We ran HSE06 on a Pd_{Ta} center (6-fold site) in Ta4AlC3 [No. 194] (12.5% Pd doping) and found that its density of states within about 0.4 eV of the Fermi level is 0.218 states/eV per atom.
We ran MVS on ordered CaPd2Sn0.5Si1.5 [No. 115] and found that its density of states within about 0.4 eV of the Fermi level is 0.430 states/eV per atom.
When LaPdGa [P31m] is calculated with rev-vdW-DF2, the density of states within about 0.4 eV of the Fermi level is 0.617 states/eV per atom.
We ran HISS on MnFe4 [No. 166] and found that its density of states within about 0.4 eV of the Fermi level is 0.303 states/eV per atom, its spin polarisation near the Fermi level is -43.16 % and its largest spin moment on one atom is 3.775 μB.
We ran HSE12s on a Rh_{Ir} center in Y2Ir3Zn [No. 166] (on 1 of 12 sublattice sites) and found that its density of states within about 0.4 eV of the Fermi level is 0.509 states/eV per atom.
We ran HSE06 on a V_{Au}[0] center in Au4Ag4Sn [No. 139] (27 atoms per supercell) and found that its density of states within about 0.4 eV of the Fermi level is 0.236 states/eV per atom.
When Zr5NbC6 [C2/m] is calculated with MS0, the density of states within about 0.4 eV of the Fermi level is 0.196 states/eV per atom.
We ran HSE06 on a neutral Ca-on-Ir antisite in CaNb2Ir2 [I4/mmm] (25-atom cell) and found that its density of states within about 0.4 eV of the Fermi level is 0.544 states/eV per atom.
When a Ba_{Sr} center in SrAgSi [No. 194] (on 1 of 8 sublattice sites) is calculated with HSE06, the density of states within about 0.4 eV of the Fermi level is 0.543 states/eV per atom.
We ran r2SCAN+SOC on a V_{Al}[0] center (site 2 of 3) in IrRh4Al5 [No. 123] (40 atoms per supercell) and found that its density of states within about 0.4 eV of the Fermi level is 0.193 states/eV per atom.
When a La_{Sr} center in SrYZn2Ga2 [No. 12] (on 1 of 4 sublattice sites) is calculated with BEEF-vdW, the density of states within about 0.4 eV of the Fermi level is 0.441 states/eV per atom.
When a neutral In vacancy (5-fold site) in SrMg2In6 [Immm] (36-atom cell) is calculated with HSE06 (remark: doubtful: a label or description may not fit the structure that was computed), the density of states within about 0.4 eV of the Fermi level is 0.332 states/eV per atom.
When a H_{i}[0] center in Nb5Ge2Sb [No. 140] (32 atoms per supercell) is calculated with LDA, the density of states within about 0.4 eV of the Fermi level is 0.585 states/eV per atom.
When a B_{i}[0] center in ZrIrGa2 [No. 63] (32 atoms per supercell) is calculated with HSE06, the density of states within about 0.4 eV of the Fermi level is 0.295 states/eV per atom.
When a V_{Y}[0] center in Mg4YCu2 [No. 166] (28 atoms per supercell) is calculated with r2SCAN+SOC, the density of states within about 0.4 eV of the Fermi level is 0.437 states/eV per atom.
When a Sn_{Al} center in La6AlBi [No. 123] (on 1 of 4 sublattice sites) is calculated with LDA, the density of states within about 0.4 eV of the Fermi level is 1.129 states/eV per atom.
We ran HSE06 on a Ga_{Cu} center (site 3 of 3) in AgCu3Zn4 [No. 123] (on 1 of 12 sublattice sites) and found that its density of states within about 0.4 eV of the Fermi level is 0.214 states/eV per atom.
We ran PBEsol on the (001) AuSn surface [No. 62] (film 11.1 angstroms in thickness) and found that its density of states within about 0.4 eV of the Fermi level is 0.464 states/eV per atom.
When Li substituting for Pd in Nb2Mn3Pd [P63/mmc] (1 in 6) is calculated with r2SCAN+rVV10+SOC (remark: doubtful: the average over energy may be far from the value at the Fermi level itself, and can even change the other way), the density of states within about 0.4 eV of the Fermi level is 0.861 states/eV per atom.
We ran optPBE-vdW on Sn3Se4 [R-3m] and found that its density of states within about 0.4 eV of the Fermi level is 0.463 states/eV per atom.
We ran rVV10 on I substituting for S (site 3 of 5) in Hf3S5Te [P3m1] (1 in 20) and found that its density of states within about 0.4 eV of the Fermi level is 0.289 states/eV per atom.
We ran r2SCAN on Mn4LiCo7Si4 [No. 227] (two widely spaced dopants) and found that its density of states within about 0.4 eV of the Fermi level is 0.333 states/eV per atom, its spin polarisation near the Fermi level is 43.33 %, its net spin moment of the cell is 38.77 μB and its largest spin moment on one atom is 3.295 μB.
When TiTaO4 [No. 14] is calculated with PBEsol, the density of states within about 0.4 eV of the Fermi level is 0.526 states/eV per atom, the spin polarisation near the Fermi level is 35.56 % and the largest spin moment on one atom is 0.419 μB.
When a V_{Y}[0] center (next to 3 As and 3 S) in Y6As2PS3 [No. 2] (36 atoms per supercell) is calculated with HSE06, the density of states within about 0.4 eV of the Fermi level is 0.232 states/eV per atom.
When a V_{Sc}[0] center (site 2 of 2) in ordered ScSe0.5S0.5 [No. 160] (52 atoms per supercell) is calculated with SOGGA (remark: doubtful: the average over energy may be far from the value at the Fermi level itself, and can even change the other way), the density of states within about 0.4 eV of the Fermi level is 0.352 states/eV per atom.
We ran AM05 on Ni6Sn7Bi [No. 6] and found that its density of states within about 0.4 eV of the Fermi level is 0.451 states/eV per atom.
When ZrNbCo4 [No. 216] is calculated with HSE06, the density of states within about 0.4 eV of the Fermi level is 0.583 states/eV per atom, the spin polarisation near the Fermi level is 37.48 % and the largest spin moment on one atom is 1.875 μB.
When a Vac_{V}[0] center in VIrCoGa [No. 216] (32 atoms per supercell) is calculated with r2SCAN, the density of states within about 0.4 eV of the Fermi level is 0.454 states/eV per atom, the spin polarisation near the Fermi level is 58.75 %, the net spin moment of the cell is 11.05 μB and the largest spin moment on one atom is 1.526 μB.
We ran PBEsol on Si substituting for Ge (next to 4 Ge and 4 Hf) in HfAgGe2 [P4/nmm] (1 in 16) and found that its density of states within about 0.4 eV of the Fermi level is 0.391 states/eV per atom.
We ran HISS+SOC on a V_{N}[0] center (site 1 of 7) in Ga3Al5N7As [No. 8] (32 atoms per supercell) and found that its density of states within about 0.4 eV of the Fermi level is 0.069 states/eV per atom.
We ran HSEsol on a Hf_{Zr} center in ZrTa2NbN4 [No. 99] (on 1 of 4 sublattice sites) and found that its density of states within about 0.4 eV of the Fermi level is 0.301 states/eV per atom.
We ran PBEsol on AgBF5 [No. 85] and found that its density of states within about 0.4 eV of the Fermi level is 0.174 states/eV per atom.